DFT results

crystal	symmetry	case	functional	remark	result
Al3GaHf2	R-3m, rhombohedral	neutral Hf on the Ga site, 24-atom supercell, referenced to the pure elements	DFT (PBEsol)	-	defect formation energy 1.9 eV
BaZnIn4	Cmcm	(110) surface, 13.5 Å film	DFT (PBEsol)	-	density of states within about 0.2 eV of the Fermi level 0.436 states/eV per atom
Ca2Rh2Sb	C2/c	-	PET-OMat-S (machine-learned potential)	-	lowest optical phonon at the zone centre (negative if imaginary) 79.97 cm⁻¹
PtCuAl	P-3m1	(11-20) surface, 4.2 Å film	vdW-DF2	doubtful: it includes the strain energy of another functional's geometry	surface energy 0.9 J/m²
Al5Co6Ti	Cmmm, orthorhombic	-	DFT (PBEsol)	-	lowest optical phonon at the zone centre (negative if imaginary) 166.4 cm⁻¹
RhCu4	I4/m	-	DFT (r2SCAN)	-	lattice constant c 3.683 Å
Ag4SrZn	P-6m2, hexagonal	-	DFT (PBEsol)	-	density of states within about 0.4 eV of the Fermi level 0.403 states/eV per atom
N2TaY	P63/mmc, hexagonal	La substitutional on Y, 1 in every 8 substituted	SCAN+rVV10	-	density of states within about 0.4 eV of the Fermi level 0.048 states/eV per atom
CaSiN2	I-42d	-	DFT (r2SCAN)	-	mean electron mass 1.34 electron masses
Al6Cu2NiPt	Cm, monoclinic	-	DFT (r2SCAN)	-	volume 15 Å³ per atom
Hg4SSeTe6Zn4	Cm, monoclinic	-	DFT (PBEsol)	-	mean distance from S to its nearest neighbour 2.313 Å; mean distance from Se to its nearest neighbour 2.428 Å
Pt3S4Te2	C2/m, monoclinic	neutral vacant S site, 27-atom supercell, referenced to the pure elements	optB88-vdW	-	defect formation energy 2.3 eV